DFT results

Crystal; Symmetry; Method; Result
AgPt2Sr4; R-3m; DFT (r2SCAN); "mean Bader charge (Sr) 1.27 e; mean Bader charge (Pt) -2.08 e; mean Bader charge (Ag) -0.91 e"
Ag6ClFSe2; R3; DFT (r2SCAN); "mean Bader charge (Ag) 0.41 e; mean Bader charge (Se) -0.54 e; mean Bader charge (Cl) -0.63 e; mean Bader charge (F) -0.77 e"
Ba4N12Te; R-3; DFT (r2SCAN); "mean Bader charge (Ba) 1.44 e; mean Bader charge (N) -0.36 e; mean Bader charge (Te) -1.44 e"
C9H10ClN3O5Ru; P-1; r²SCAN+rVV10; "mean Bader charge (Ru) 1.13 e; mean Bader charge (C) 0.72 e; mean Bader charge (O) -1.10 e; mean Bader charge (N) -1.09 e; mean Bader charge (H) 0.18 e; mean Bader charge (Cl) -0.65 e"
Ga6Ru5Sc; Immm; DFT (r2SCAN); "mean Bader charge (Sc) 1.48 e; mean Bader charge (Ru) -0.72 e; mean Bader charge (Ga) 0.35 e"
Ta4NbS8; P63/mmc; DFT (r2SCAN); "mean Bader charge (Ta) 1.66 e; mean Bader charge (Nb) 1.65 e; mean Bader charge (S) -1.04 e"
C2Mn5; C2/c; DFT (r2SCAN); "mean Bader charge (Mn) 0.61 e; mean Bader charge (C) -1.51 e"
Pd3Y4; R-3m; DFT (r2SCAN); "mean Bader charge (Y) 1.55 e; mean Bader charge (Pd) -2.07 e"
LiNd2IrO6; P21/c; DFT (r2SCAN); "mean Bader charge (Li) 0.90 e; mean Bader charge (Nd) 2.22 e; mean Bader charge (Ir) 1.95 e; mean Bader charge (O) -1.22 e"
IrLa2Zn3; Cm; DFT (r2SCAN); "mean Bader charge (La) 1.37 e; mean Bader charge (Ir) -1.61 e; mean Bader charge (Zn) -0.38 e"
Ti2VZn; P4/mmm; DFT (r2SCAN); "mean Bader charge (Ti) 0.92 e; mean Bader charge (V) -0.68 e; mean Bader charge (Zn) -1.16 e"
GaSnO2; R-3m; DFT (r2SCAN); "mean Bader charge (Ga) 1.97 e; mean Bader charge (Sn) 0.68 e; mean Bader charge (O) -1.33 e"
Fe2Yb; P6_3/mmc; DFT (r2SCAN); "mean Bader charge (Yb) 1.17 e; mean Bader charge (Fe) -0.59 e"
Gd2O2IBr; P4mm; r²SCAN+rVV10; "mean Bader charge (Gd) 2.09 e; mean Bader charge (O) -1.36 e; mean Bader charge (I) -0.70 e; mean Bader charge (Br) -0.76 e"
AsB3Rh6; P2_1/m; DFT (r2SCAN); "mean Bader charge (Rh) -0.09 e; mean Bader charge (B) 0.14 e; mean Bader charge (As) 0.11 e"
FeMo2Te4; P1; r²SCAN+rVV10; "mean Bader charge (Fe) 0.36 e; mean Bader charge (Mo) 0.60 e; mean Bader charge (Te) -0.39 e"
BiInK2O; P2_1/m; r²SCAN+rVV10; "mean Bader charge (K) 0.79 e; mean Bader charge (In) 0.70 e; mean Bader charge (Bi) -0.92 e; mean Bader charge (O) -1.36 e"
Au2Bi2PtSn2; C2/m; DFT (r2SCAN); "mean Bader charge (Pt) -1.05 e; mean Bader charge (Au) -0.63 e; mean Bader charge (Sn) 0.77 e; mean Bader charge (Bi) 0.39 e"
Ga12PtTb4; Im-3m; DFT (r2SCAN); "mean Bader charge (Tb) 1.42 e; mean Bader charge (Pt) -1.28 e; mean Bader charge (Ga) -0.37 e"
BaMg2Si2; P2_1/m; DFT (r2SCAN); "mean Bader charge (Ba) 1.17 e; mean Bader charge (Mg) 1.50 e; mean Bader charge (Si) -2.08 e"
AgBr4Ir; C2/m; r²SCAN+rVV10; "mean Bader charge (Ag) 0.50 e; mean Bader charge (Ir) 0.68 e; mean Bader charge (Br) -0.30 e"
AgF4H2; Fddd; r²SCAN+rVV10; "mean Bader charge (Ag) 1.33 e; mean Bader charge (H) 0.74 e; mean Bader charge (F) -0.70 e"
CaGa2Ni4; P4_2/mnm; DFT (r2SCAN); "mean Bader charge (Ca) 1.35 e; mean Bader charge (Ni) -0.32 e; mean Bader charge (Ga) -0.03 e"
Cl4FeRb; Pnma; r²SCAN+U+rVV10; "mean Bader charge (Rb) 0.90 e; mean Bader charge (Fe) 1.61 e; mean Bader charge (Cl) -0.63 e"